First-principles data

formula & case & method & remark & C_Q(⁶⁷Zn) [MHz] \\
\hline
amorphous InGaZnO4 cooled from the melt at 3 K/ps & Zn atom (bonded to 5 O at 1.94 to 2.39 Å), defect-free quenched configuration #1 & r2SCAN with semicore states & such values missed their lab check; a learned potential made the glass & -20.3 \\